Simulation summary

r2SCAN+rVV10 predicts that a (10-10) slab of InClF2 (No. 154) (remark: from the mean of two faces 0.4 eV apart) has a VBM depth below vacuum (semi-local functional) of 9.34 eV and a semilocal electron affinity χ = E_vac − EC of 6.14 eV. r²SCAN predicts that AlSi2As (No. 122) has a bulk elastic modulus of 75 GPa. r²SCAN gives a (107) slab of Ba3Bi2Zn2Sc2O5 (No. 139) a specific surface energy of 0.71 J m-2. r2SCAN+rVV10 gives a (0001) slab of Ge4As2Te7 (No. 166) a specific surface energy of 0.17 J m-2. r²SCAN predicts that a (110) slab of RhCuAl2 (No. 225) has a specific surface energy of 1.48 J m-2. HSE gives Hf2ZrO6 (No. 14) an optical permittivity ε_opt of 4.35, a wavenumber of the lowest optical phonon at the Γ point of 65 cm^-1 and a top of the phonon spectrum at Γ with the LO–TO correction applied of 816 cm^-1. r²SCAN predicts that Ca2PtSi (No. 63) has a V/N of 21.9 A^3/atom. r²SCAN predicts that Cs2NaYI6 (P21/c) has a bulk elastic modulus of 14 GPa. r²SCAN predicts that the (100) surface of AgTiO2F (Ima2) has a specific surface energy of 0.82 J m-2. HSE gives Cs2LiAlAsP (No. 12) a calculated bandgap energy of 2.18 eV. r²SCAN gives the (101) surface of Pt2CuAl (P4/mmm) a vacuum work function of 4.69 eV. r2SCAN+rVV10 predicts that the (221) surface of VTc2As (Fm-3m) has a specific surface energy of 2.36 J m-2. r²SCAN predicts that CaLaN3 (No. 129) has a calculated density of 4.69 g/cm³, a formation energy with respect to competing phases of 56 meV per atom and an E_coh of 5.02 eV atom⁻¹. HSE06, as a correction to r2SCAN+rVV10 predicts that the (010) surface of PtBr2F2 (Pmna) has a HSE06 ionisation potential (IP) of 8.24 eV and an electron affinity χ calculated with HSE06 of 6.59 eV. r²SCAN predicts that Ti3O (No. 51) (species: O2) has an exothermicity of the O2 uptake reaction of 11.28 eV per molecule and a relative mass taken up as O2 in the first step of 5.0 %. r²SCAN predicts that CaCuSb (No. 194) has a formation energy per atom of -0.79 eV atom⁻¹.